DFT results

When the point defect $\mathrm{Ta_{Nb}}$ (site 2 of 2) in α-diniobium carbide (Pnma) (1 in every 16 substituted) is calculated with r2SCAN+SOC, the density of states N(E) averaged over approximately E$_{F}$ ± 0.4 eV is 0.358 states/eV per atom.